Calculated properties

Within RPBE at r2SCAN's lattice, the (H_i + V_B) complex in cubic BAs in F-43m (q = 0, C3v) is found to have a H–As bond length at the defect (64-site supercell, single k-point) of 1.527 Å.